Relaxed structures from a DFT study of interstitial O near the interface of amorphous Al2O3 on β-Ga2O3(-201)

They can include metastable forms and reference structures, such as a clean host or a free molecule. Learned potentials proposed many of the starting structures, and made any amorphous part.

A periodic cell (Al48Ga60O163), relaxed in HSE06:
271
Lattice="10.5862 0 0 0.3246 10.5813 0 0 0 25.3893" pbc="T T T"
Al 0.47 9.937 0.031
Ga 5.964 8.686 0.112
Ga 3.671 6.655 0.225
Ga 7.83 0.147 0.42
Ga 9.872 2.253 0.357
Ga 1.685 4.236 0.443
O 3.371 4.853 0.821
O 5.442 6.94 0.766
O 7.604 9.076 1.018
O 0.982 2.669 1.074
O 0.402 5.517 1.069
O 4.761 9.955 1.098
O 9.589 0.468 1.174
O 3.881 1.91 1.231
O 6.199 4.017 1.154
O 8.389 6.13 1.161
O 6.644 1.435 1.251
O 2.603 7.692 1.287
O 10.482 8.491 1.314
O 1.841 10.425 1.315
O 8.8 3.385 1.406
Ga 6.438 5.883 2.011
Ga 4.33 3.756 2.081
Ga 2.062 1.597 2.228
Ga 1.029 7.189 2.248
Ga 8.679 8.023 2.18
Ga 3.208 9.276 2.158
Ga 5.053 0.79 2.412
Ga 7.255 2.897 2.475
Ga 9.357 4.946 2.48
Ga 10.828 10.104 2.626
O 2.745 3.211 3.147
O 4.921 5.312 3.112
O 7.101 7.362 3.133
O 3.299 0.384 3.287
O 5.488 2.522 3.325
O 9.877 6.71 3.259
O 7.647 4.633 3.357
O 2.061 6.026 3.42
O 4.276 8.182 3.406
O 1.467 8.829 3.408
O 9.237 9.448 3.441
O 0.602 1.078 3.47
O 6.442 10.249 3.494
O 8.307 1.759 3.589
O 10.504 3.921 3.558
Ga 3.769 6.494 3.951
Ga 5.972 8.532 4.005
Ga 7.775 0.098 4.149
Ga 9.988 2.26 4.144
Ga 1.639 4.355 4.056
Ga 3.162 0.514 5.147
Ga 9.732 6.867 5.132
Ga 5.351 2.636 5.185
Ga 7.532 4.756 5.208
Ga 1.351 8.947 5.249
O 4.867 0.946 5.692
O 7.047 3.069 5.738
O 9.238 5.192 5.717
O 0.827 7.268 5.728
O 3.04 9.423 5.731
O 2.015 1.706 5.932
O 4.203 3.831 5.935
O 1.469 4.483 5.916
O 6.384 5.949 5.943
O 3.649 6.599 5.853
O 5.845 8.695 5.883
O 7.658 0.238 5.986
O 9.83 2.38 5.987
O 8.585 8.029 5.954
O 10.755 10.154 5.974
Ga 2.634 3.245 6.94
Ga 4.826 5.374 6.94
Ga 1.871 6.224 6.948
Ga 4.069 8.341 6.922
Ga 0.462 1.127 6.971
Ga 8.07 2.016 7.009
Ga 10.245 4.135 6.985
Ga 7.028 7.467 6.96
Ga 9.199 9.575 6.983
Ga 6.224 10.463 6.956
O 2.492 7.777 7.937
O 4.677 9.883 7.947
O 9.268 0.771 8.002
O 6.502 1.434 7.974
O 0.869 2.894 7.963
O 8.691 3.56 8.015
O 3.073 5.021 7.968
O 0.314 5.654 7.987
O 5.25 7.125 7.961
O 7.428 9.206 7.979
O 3.663 2.162 8.137
O 1.5 0.045 8.181
O 5.872 4.311 8.201
O 8.05 6.388 8.232
O 10.238 8.506 8.207
Ga 3.193 0.488 8.73
Ga 5.333 2.634 8.719
Ga 9.743 6.835 8.79
Ga 1.345 8.952 8.763
Ga 7.544 4.73 8.853
Ga 0.738 3.035 9.82
Ga 2.933 5.142 9.84
Ga 5.143 7.264 9.825
Ga 7.336 9.317 9.842
Ga 9.152 0.914 9.864
O 2.431 3.457 10.342
O 0.273 1.349 10.368
O 4.636 5.59 10.369
O 6.84 7.647 10.415
O 9.009 9.803 10.397
O 5.171 2.696 10.549
O 3.062 0.603 10.577
O 10.202 4.259 10.608
O 3.981 8.428 10.618
O 1.228 9.085 10.618
O 6.149 10.511 10.57
O 8.023 2.123 10.686
O 7.447 4.833 10.737
O 1.813 6.338 10.675
O 9.648 6.998 10.65
Ga 1.311 0.279 11.607
Ga 6.409 1.462 11.55
Ga 3.49 2.39 11.583
Ga 4.596 9.973 11.62
Ga 8.743 3.657 11.695
Ga 5.574 4.574 11.675
Ga 0.245 5.786 11.678
Ga 7.861 6.614 11.733
Ga 2.428 7.884 11.664
Ga 10.053 8.743 11.661
O 3.963 4.006 12.537
O 1.991 1.79 12.606
O 6.302 3.08 12.648
O 10.665 10.296 12.61
O 4.639 1.091 12.651
O 6.269 6.055 12.69
O 8.491 8.178 12.656
O 2.842 9.61 12.659
O 7.493 0.442 12.797
O 9.833 2.538 12.78
O 9.165 5.487 12.771
O 0.675 7.577 12.786
O 5.663 8.908 12.84
O 1.243 4.707 12.886
O 3.44 6.873 12.961
Ga 9.178 0.931 13.334
O 7.513 3.394 13.277
Ga 0.882 2.994 13.394
Ga 7.344 9.369 13.412
Ga 2.915 5.185 13.452
Ga 5.142 7.276 13.477
Al 4.69 1.224 14.44
Al 2.808 9.77 14.422
Al 9.239 5.57 14.583
Al 0.584 7.719 14.596
O 4.46 10.175 14.94
O 6.296 1.665 14.973
Al 7.156 3.259 15.097
O 0.269 6.062 15.138
O 1.327 0.287 15.155
O 9.089 1.007 15.173
O 0.864 2.933 15.23
O 8.844 3.987 15.192
O 2.177 8.291 15.166
O 3.601 2.333 15.35
O 5.786 4.475 15.333
O 2.953 5.074 15.261
O 8.051 6.69 15.324
O 5.362 7.367 15.323
O 7.287 9.468 15.271
O 9.99 8.8 15.429
Al 6.47 6.08 15.941
Al 1.972 1.728 15.976
Al 7.256 0.639 16.122
Al 4.136 3.919 16.115
Al 9.84 2.848 16.211
Al 5.57 9.058 16.173
Al 10.481 10.425 16.183
Al 8.47 8.247 16.39
Al 1.463 5.23 16.462
O 7.781 2.5 16.777
Al 2.337 8.38 16.965
O 5.649 0.106 17.082
O 0.067 1.434 17.154
O 10.647 4.216 17.231
O 6.782 8.087 17.347
O 3.954 9.072 17.265
O 8.707 10.348 17.282
O 2.755 4.248 17.43
O 6.944 5.306 17.448
O 1.551 6.841 17.374
O 1.04 9.528 17.451
O 2.617 1.073 17.551
O 5.137 3.508 17.739
O 9.343 7.212 17.712
Al 4.099 0.152 17.913
Al 6.981 3.454 18.104
Al 1.074 0.491 18.287
Al 8.263 5.956 18.379
Al 0.361 7.436 18.714
Al 3.854 4.138 18.759
Al 7.801 0.472 18.895
Al 10.286 4.127 18.933
O 8.531 4.242 18.93
O 6.713 1.911 19.14
Al 6.649 8.247 19.121
O 10.72 5.768 19.581
O 2.125 7.929 19.649
O 4.404 0.459 19.658
O 4.197 5.583 19.691
O 7.522 6.795 19.74
O 4.946 8.347 19.716
O 7.565 9.591 19.755
O 9.155 0.67 19.939
O 0.49 2.878 19.877
O 10.33 8.595 19.939
O 1.18 0.2 19.953
O 3.508 2.948 20.017
Al 3.626 7.195 20.139
Al 5.266 2.075 20.253
Al 1.964 3.065 20.84
Al 1.262 9.131 20.846
Al 4.446 9.728 20.793
Al 10.545 1.276 20.927
Al 9.094 9.586 20.909
O 5.843 3.727 20.952
Al 5.051 5.306 21.348
Al 0.342 5.82 21.33
Al 8.009 6.492 21.417
O 1.682 4.657 21.68
O 9.255 5.227 21.846
O 4.112 6.871 21.818
O 2.944 9.444 21.763
O 8.68 8.019 21.946
O 10.635 10.237 21.94
O 5.455 1.477 21.951
O 1.582 1.825 21.971
O 0.926 7.313 22.021
O 6.425 6.244 22.084
O 5.567 9.327 22.082
O 9.509 2.204 22.253
O 8.171 10.528 22.343
Al 6.184 0.07 22.752
Al 5.628 3.13 22.752
O 4.306 4.398 22.753
Al 5.499 7.655 22.829
Al 8.903 3.728 22.912
Al 9.282 0.642 23.231
Al 2.67 4.759 23.176
O 7.203 3.695 23.491
Al 3.118 9.418 23.556
Al 1.742 1.723 23.694
Al 0.995 7.372 23.748
Al 8.641 8.293 23.691
O 6.93 7.97 23.99
O 3.062 0.538 24.103
O 2.067 3.413 24.154
O 2.222 6.137 24.218
O 4.285 8.178 24.186
O 9.88 7.039 24.252
O 1.543 8.954 24.267
O 0.245 1.027 24.369
O 5.281 2.412 24.394
O 9.755 4.147 24.419
O 9.432 9.724 24.412
O 6.204 10.5 24.5
O 8.265 1.667 24.68
Al 4.499 0.973 25.145
Al 6.822 2.874 25.149
Al 9.589 5.656 25.305

A periodic cell (Al48Ga60O163, charge -1, net moment 1 μB), relaxed in HSE06:
271
Lattice="10.5862 0 0 0.3246 10.5813 0 0 0 25.3893" pbc="T T T"
Al 0.463 9.963 0.006
Ga 5.963 8.708 0.108
Ga 3.669 6.679 0.201
Ga 9.873 2.272 0.34
Ga 7.824 0.166 0.395
Ga 1.682 4.255 0.441
O 3.367 4.877 0.825
O 5.444 6.955 0.762
O 7.602 9.102 1.024
O 0.983 2.687 1.081
O 0.393 5.537 1.067
O 4.771 9.975 1.108
O 9.592 0.479 1.161
O 3.886 1.927 1.24
O 6.208 4.032 1.16
O 8.392 6.15 1.16
O 6.65 1.449 1.266
O 2.613 7.705 1.289
O 10.488 8.505 1.306
O 1.849 10.439 1.312
O 8.819 3.394 1.42
Ga 6.448 5.9 1.999
Ga 4.337 3.774 2.076
Ga 2.074 1.612 2.225
Ga 1.039 7.199 2.241
Ga 8.687 8.04 2.167
Ga 3.219 9.289 2.154
Ga 5.075 0.802 2.411
Ga 7.271 2.906 2.475
Ga 9.38 4.955 2.468
Ga 10.842 10.116 2.611
O 4.938 5.322 3.11
O 7.114 7.372 3.129
O 2.762 3.22 3.153
O 3.317 0.392 3.294
O 5.508 2.53 3.337
O 9.896 6.72 3.257
O 7.673 4.639 3.361
O 2.076 6.035 3.425
O 4.29 8.19 3.413
O 1.482 8.838 3.405
O 9.255 9.459 3.436
O 0.621 1.085 3.47
O 6.455 10.259 3.511
O 8.327 1.769 3.598
O 10.525 3.935 3.566
Ga 3.787 6.499 3.951
Ga 5.989 8.537 4.007
Ga 7.796 0.105 4.149
Ga 10.01 2.27 4.142
Ga 1.661 4.362 4.065
Ga 9.772 6.86 5.131
Ga 3.208 0.498 5.154
Ga 5.395 2.627 5.197
Ga 7.579 4.746 5.21
Ga 1.393 8.935 5.247
O 4.909 0.936 5.71
O 7.092 3.059 5.747
O 9.284 5.184 5.721
O 0.87 7.255 5.73
O 3.084 9.406 5.737
O 1.516 4.464 5.931
O 3.687 6.579 5.859
O 8.626 8.028 5.949
O 5.878 8.679 5.891
O 7.699 0.237 5.991
O 2.082 1.688 5.973
O 9.89 2.369 5.992
O 4.245 3.814 5.953
O 6.429 5.931 5.955
O 10.807 10.142 5.986
Ga 4.117 8.321 6.937
Ga 0.516 1.112 6.986
Ga 8.118 2.004 7.017
Ga 2.697 3.227 6.979
Ga 10.305 4.117 6.987
Ga 4.872 5.354 6.952
Ga 1.918 6.205 6.955
Ga 7.07 7.461 6.96
Ga 9.245 9.564 6.985
Ga 6.27 10.46 6.972
O 2.539 7.757 7.934
O 9.324 0.756 8.002
O 6.552 1.426 7.996
O 0.933 2.877 7.994
O 8.745 3.549 8.002
O 3.122 4.996 7.99
O 0.364 5.636 7.988
O 5.292 7.09 7.978
O 7.473 9.204 7.979
O 4.725 9.866 7.957
O 1.559 0.03 8.202
O 3.745 2.16 8.207
O 5.916 4.285 8.214
O 8.107 6.384 8.206
O 10.29 8.486 8.204
Ga 3.254 0.476 8.751
Ga 5.418 2.619 8.81
Ga 7.597 4.727 8.818
Ga 9.795 6.817 8.788
Ga 1.398 8.93 8.763
Ga 7.373 9.322 9.849
Ga 9.204 0.876 9.868
Ga 0.804 2.996 9.861
Ga 3.01 5.093 9.871
Ga 5.213 7.174 9.859
O 0.328 1.302 10.381
O 2.512 3.409 10.395
O 4.703 5.509 10.436
O 6.906 7.635 10.387
O 9.075 9.754 10.378
O 3.145 0.564 10.604
O 8.044 2.075 10.634
O 9.704 6.932 10.65
O 4.037 8.347 10.627
O 1.293 9.027 10.616
O 6.207 10.524 10.595
O 5.3 2.73 10.671
O 10.239 4.181 10.651
O 7.508 4.843 10.675
O 1.856 6.274 10.67
Ga 1.385 0.211 11.599
Ga 10.116 8.682 11.644
Ga 4.672 9.912 11.601
Ga 6.499 1.488 11.666
Ga 3.55 2.365 11.671
Ga 8.661 3.618 11.695
Ga 0.28 5.706 11.695
Ga 7.922 6.576 11.698
Ga 2.488 7.791 11.676
Ga 5.701 4.476 11.783
O 1.998 1.747 12.594
O 6.334 6.065 12.626
O 8.56 8.119 12.63
O 2.915 9.539 12.642
O 10.738 10.232 12.59
O 4.751 1.105 12.684
O 4.098 3.913 12.705
O 7.573 0.344 12.757
O 9.727 2.51 12.805
O 6.914 3.251 12.782
O 9.137 5.355 12.79
O 0.726 7.486 12.762
O 5.7 8.84 12.818
O 1.314 4.625 12.868
O 3.471 6.754 13.01
Ga 9.24 0.832 13.32
Ga 0.832 2.934 13.348
Ga 7.386 9.279 13.384
Ga 5.185 7.194 13.491
Ga 2.938 5.085 13.578
Al 2.859 9.656 14.407
Al 4.748 1.115 14.483
Al 9.152 5.411 14.64
Al 0.61 7.602 14.579
Al 6.855 3.334 14.68
O 6.437 1.538 14.842
O 4.504 10.087 14.922
O 5.676 4.75 14.968
O 1.377 0.168 15.106
O 8.556 3.763 15.071
O 0.214 5.953 15.083
O 2.224 8.178 15.139
O 9.15 0.897 15.15
O 0.782 2.79 15.155
O 7.315 9.403 15.222
O 3.631 2.265 15.283
O 8.052 6.636 15.325
O 5.351 7.381 15.315
O 2.799 4.864 15.418
O 10.055 8.71 15.359
Al 1.938 1.642 15.92
Al 4.304 3.887 15.893
Al 7.41 0.525 16.047
Al 6.46 6.118 16.007
Al 9.717 2.635 16.162
Al 5.6 9.016 16.157
Al 10.551 10.29 16.169
Al 8.525 8.242 16.407
O 6.127 3.04 16.474
Al 1.258 5.195 16.517
Al 2.383 8.321 16.946
O 5.726 0.073 17.043
O 10.317 4.19 16.968
O 0.205 1.342 17.068
O 8.201 1.969 17.201
O 8.806 10.056 17.17
O 1.482 6.857 17.321
O 6.747 7.994 17.307
O 3.99 9.054 17.255
O 7.045 5.192 17.404
O 1.105 9.472 17.442
O 2.693 1.049 17.49
O 4.473 4.304 17.52
O 9.347 7.191 17.689
Al 4.17 0.141 17.896
Al 7.262 3.364 17.969
O 1.792 4.39 18.148
Al 1.167 0.449 18.245
Al 8.35 5.874 18.396
Al 7.81 0.637 18.703
Al 10.553 4.146 18.747
Al 0.335 7.486 18.691
Al 3.404 4.376 18.8
O 8.681 4.188 18.909
O 6.563 2.057 19.075
Al 6.656 8.257 19.081
O 4.387 0.507 19.635
O 10.614 5.85 19.556
O 2.094 7.993 19.632
O 7.537 9.68 19.613
O 7.523 6.79 19.69
O 4.951 8.379 19.744
O 4.009 5.658 19.839
O 1.149 0.243 19.921
O 9.078 0.735 19.886
O 0.44 2.865 19.893
O 10.295 8.668 19.895
O 3.469 3.019 19.984
Al 5.196 2.215 20.239
Al 3.572 7.299 20.23
Al 1.923 3.07 20.82
Al 1.216 9.2 20.806
Al 9.024 9.668 20.803
Al 4.456 9.794 20.781
Al 10.477 1.342 20.854
O 5.793 3.808 21.016
Al 0.283 5.834 21.287
Al 4.982 5.373 21.38
Al 7.976 6.525 21.376
O 1.621 4.67 21.673
O 2.931 9.483 21.734
O 5.404 1.546 21.94
O 9.209 5.273 21.863
O 4.08 6.97 21.903
O 8.629 8.074 21.886
O 10.593 10.296 21.888
O 1.586 1.838 21.968
O 0.888 7.323 21.991
O 6.392 6.314 22.058
O 5.538 9.399 22.106
O 9.481 2.245 22.248
O 8.138 10.578 22.315
Al 6.159 0.154 22.741
Al 5.591 3.196 22.759
O 4.265 4.471 22.809
Al 5.496 7.717 22.831
Al 8.876 3.771 22.899
Al 9.271 0.672 23.186
Al 2.609 4.788 23.163
O 7.182 3.736 23.507
Al 3.115 9.446 23.529
Al 8.627 8.338 23.628
Al 1.734 1.746 23.677
Al 0.973 7.399 23.71
O 6.927 8.009 23.987
O 3.054 0.561 24.106
O 2.037 3.437 24.155
O 2.186 6.166 24.221
O 9.859 7.082 24.232
O 4.286 8.232 24.22
O 1.533 8.98 24.238
O 0.236 1.052 24.359
O 5.265 2.447 24.402
O 9.735 4.177 24.417
O 9.419 9.757 24.383
O 6.211 10.546 24.503
O 8.254 1.7 24.684
Al 4.492 0.999 25.14
Al 6.817 2.901 25.137
Al 9.583 5.696 25.285

A periodic cell (Al48Ga60O163, charge -2), relaxed in HSE06:
271
Lattice="10.5862 0 0 0.3246 10.5813 0 0 0 25.3893" pbc="T T T"
Al 0.451 9.974 0.008
Ga 5.95 8.721 0.102
Ga 3.659 6.69 0.196
Ga 9.861 2.28 0.342
Ga 7.813 0.173 0.397
Ga 1.674 4.263 0.447
O 3.359 4.885 0.83
O 5.435 6.962 0.757
O 7.589 9.11 1.025
O 0.975 2.694 1.085
O 0.383 5.544 1.067
O 4.761 9.98 1.112
O 9.582 0.484 1.168
O 3.877 1.934 1.243
O 6.203 4.037 1.161
O 8.383 6.157 1.163
O 6.638 1.453 1.273
O 2.606 7.711 1.294
O 10.482 8.51 1.309
O 1.84 10.445 1.316
O 8.818 3.399 1.431
Ga 6.441 5.908 1.995
Ga 4.33 3.78 2.079
Ga 2.067 1.617 2.228
Ga 1.033 7.204 2.246
Ga 8.679 8.046 2.165
Ga 3.213 9.293 2.158
Ga 5.07 0.805 2.412
Ga 7.267 2.911 2.478
Ga 9.377 4.96 2.471
Ga 10.837 10.119 2.615
O 4.936 5.326 3.108
O 7.109 7.375 3.125
O 2.758 3.225 3.154
O 3.313 0.395 3.297
O 5.503 2.534 3.34
O 9.895 6.721 3.259
O 7.671 4.641 3.365
O 2.076 6.035 3.425
O 4.289 8.19 3.411
O 1.478 8.84 3.408
O 9.248 9.46 3.433
O 0.617 1.089 3.47
O 6.452 10.259 3.509
O 8.325 1.769 3.596
O 10.526 3.937 3.565
Ga 3.786 6.5 3.956
Ga 5.987 8.538 4.01
Ga 10.006 2.274 4.143
Ga 1.66 4.365 4.072
Ga 7.792 0.106 4.151
Ga 9.779 6.854 5.137
Ga 3.214 0.493 5.161
Ga 5.4 2.622 5.205
Ga 7.585 4.741 5.217
Ga 1.4 8.928 5.253
O 4.919 0.928 5.704
O 7.101 3.051 5.743
O 9.294 5.175 5.718
O 0.882 7.243 5.725
O 3.094 9.396 5.731
O 1.524 4.458 5.934
O 3.695 6.572 5.86
O 8.631 8.024 5.944
O 5.885 8.671 5.89
O 7.706 0.231 5.989
O 2.087 1.683 5.972
O 9.897 2.365 5.991
O 4.25 3.811 5.954
O 6.435 5.927 5.955
O 10.811 10.137 5.979
Ga 4.126 8.312 6.942
Ga 0.521 1.104 6.99
Ga 8.127 1.997 7.022
Ga 2.706 3.221 6.989
Ga 10.314 4.11 6.994
Ga 4.882 5.347 6.963
Ga 1.927 6.198 6.966
Ga 7.08 7.453 6.967
Ga 9.254 9.556 6.991
Ga 6.279 10.452 6.976
O 2.548 7.751 7.93
O 4.732 9.859 7.947
O 9.335 0.746 7.997
O 6.559 1.42 7.985
O 0.943 2.867 7.995
O 8.755 3.544 7.996
O 3.134 4.988 7.997
O 0.372 5.628 7.987
O 5.304 7.081 7.981
O 7.484 9.195 7.975
O 1.571 0.012 8.186
O 3.761 2.144 8.195
O 5.934 4.269 8.206
O 8.127 6.37 8.195
O 10.311 8.465 8.186
Ga 3.261 0.465 8.751
Ga 5.431 2.607 8.819
Ga 7.61 4.718 8.825
Ga 9.808 6.806 8.803
Ga 1.408 8.918 8.774
Ga 9.219 0.861 9.875
Ga 0.824 2.978 9.872
Ga 3.033 5.077 9.892
Ga 5.239 7.156 9.873
Ga 7.394 9.314 9.856
O 9.113 9.722 10.34
O 0.349 1.277 10.365
O 2.539 3.384 10.38
O 4.734 5.485 10.429
O 6.938 7.619 10.369
O 3.148 0.536 10.593
O 8.06 2.075 10.606
O 4.056 8.321 10.636
O 1.312 9.004 10.619
O 6.217 10.518 10.565
O 5.316 2.714 10.667
O 10.277 4.17 10.666
O 7.545 4.838 10.671
O 1.876 6.259 10.675
O 9.733 6.913 10.656
Ga 1.403 0.191 11.602
Ga 4.691 9.902 11.596
Ga 6.521 1.479 11.67
Ga 3.567 2.353 11.679
Ga 8.68 3.606 11.7
Ga 0.321 5.686 11.734
Ga 7.955 6.563 11.7
Ga 2.511 7.761 11.704
Ga 10.136 8.669 11.652
Ga 5.718 4.462 11.812
O 7.648 0.284 12.645
O 2.007 1.735 12.579
O 6.356 6.071 12.599
O 8.582 8.106 12.625
O 2.93 9.512 12.643
O 10.761 10.218 12.587
O 4.751 1.073 12.651
O 4.113 3.894 12.693
O 9.757 2.491 12.787
O 6.94 3.231 12.761
O 9.172 5.336 12.796
O 0.744 7.47 12.773
O 5.733 8.827 12.792
O 1.38 4.615 12.903
O 3.492 6.711 13.034
Ga 9.259 0.821 13.322
Ga 0.855 2.929 13.354
Ga 7.411 9.28 13.383
Ga 5.202 7.188 13.482
Ga 3.011 5.035 13.692
Al 2.874 9.637 14.41
Al 4.79 1.075 14.464
Al 0.619 7.587 14.598
O 6.504 1.406 14.659
Al 6.855 3.256 14.709
Al 9.18 5.382 14.655
O 5.662 4.771 14.89
O 4.526 10.048 14.896
O 1.409 0.16 15.105
O 9.165 0.898 15.143
O 8.574 3.738 15.065
O 0.243 5.934 15.094
O 2.235 8.164 15.147
O 0.806 2.772 15.155
O 7.337 9.383 15.214
O 3.676 2.22 15.267
O 8.071 6.62 15.304
O 5.374 7.391 15.303
O 10.064 8.705 15.363
O 2.87 4.811 15.523
Al 1.991 1.64 15.888
Al 6.463 6.078 15.897
Al 7.383 0.567 16.038
Al 4.506 3.763 16.024
Al 5.613 9.02 16.149
Al 9.724 2.622 16.177
Al 10.527 10.292 16.187
O 6.152 2.99 16.356
Al 8.508 8.267 16.403
Al 1.298 5.173 16.551
O 5.715 0.099 17.002
O 10.345 4.172 16.962
Al 2.382 8.327 16.953
O 0.191 1.328 17.071
O 8.214 1.964 17.223
O 8.803 10.069 17.157
O 1.478 6.864 17.335
O 6.757 8.068 17.318
O 3.989 9.071 17.254
O 6.941 5.261 17.377
O 1.102 9.471 17.449
O 2.69 1.064 17.486
O 4.457 4.071 17.688
O 9.319 7.197 17.683
Al 7.112 3.374 17.83
Al 4.175 0.17 17.874
Al 1.17 0.457 18.231
O 1.749 4.428 18.23
Al 8.257 5.905 18.355
Al 7.803 0.708 18.689
Al 0.3 7.493 18.681
O 8.618 4.233 18.836
Al 10.481 4.18 18.751
Al 3.351 4.369 18.871
O 6.524 2.083 19.051
Al 6.64 8.304 19.075
O 4.367 0.532 19.622
O 10.578 5.881 19.575
O 2.081 8.023 19.646
O 7.515 9.726 19.615
O 7.484 6.825 19.683
O 4.934 8.405 19.753
O 1.121 0.279 19.914
O 9.046 0.759 19.903
O 0.366 2.908 19.926
O 3.985 5.684 19.855
O 10.276 8.693 19.886
O 3.417 3.037 20.084
Al 5.168 2.251 20.218
Al 3.557 7.326 20.235
Al 1.851 3.097 20.847
Al 1.196 9.233 20.79
Al 8.999 9.691 20.783
Al 4.437 9.826 20.771
Al 10.443 1.364 20.852
O 5.771 3.834 21.025
Al 0.253 5.86 21.294
Al 4.963 5.396 21.384
Al 7.952 6.54 21.356
O 1.58 4.694 21.705
O 2.911 9.519 21.733
O 5.393 1.568 21.933
O 9.177 5.289 21.87
O 4.06 6.999 21.914
O 8.613 8.085 21.873
O 10.573 10.312 21.888
O 1.525 1.853 21.983
O 0.866 7.342 22.001
O 6.374 6.337 22.059
O 5.508 9.426 22.111
O 9.442 2.256 22.263
O 8.119 10.573 22.334
Al 6.138 0.176 22.737
Al 5.568 3.215 22.754
O 4.254 4.504 22.829
Al 5.481 7.741 22.825
Al 8.85 3.789 22.899
Al 9.254 0.68 23.184
Al 2.594 4.808 23.169
O 7.16 3.751 23.514
Al 3.103 9.463 23.521
Al 8.611 8.361 23.61
Al 1.713 1.76 23.683
Al 0.959 7.417 23.714
O 6.914 8.03 23.982
O 3.035 0.578 24.11
O 2.028 3.45 24.162
O 2.173 6.184 24.233
O 9.843 7.101 24.236
O 4.274 8.252 24.226
O 1.524 8.996 24.243
O 0.218 1.065 24.37
O 5.244 2.46 24.403
O 9.715 4.191 24.42
O 9.409 9.768 24.389
O 6.193 10.563 24.503
O 8.236 1.712 24.696
Al 4.476 1.012 25.139
Al 6.798 2.91 25.132
Al 9.573 5.711 25.283
